The (213) surface of Al3Ta (space group I4/mmm) (outer planes as cut: Ta/Al/Al/Al at depths of 0.0/0.4/0.7/1.1 Å, axes: 3.8 × 3.8 × 8.6 Å) was studied in rev-vdW-DF2 (remark: not checked against measurements), where its surface energy (at mid-range chemical potentials) equals 2.65 J m-2, its surface energy (Al-poor limit) equals 2.54 J m-2 and its surface energy (Al-rich limit) equals 2.75 J m-2.
a freestanding (101)-oriented nonpolar Pbcn ZrO2 thin film with a thickness of 8 cation layers (orientation given for a 5.0 × 5.6 × 5.2 Å bulk cell, each surface carrying 3 adsorbed H2O per 41 Å²) was studied in LDA on r²SCAN+rVV10 geometries (remark: the same calculation in r2SCAN+rVV10 missed its lab check; the Pbcn crystal isn't quite a minimum), where its surface energy (mean of both faces, relative to the crystal and free H2O at 0 K) equals -0.49 J m-2.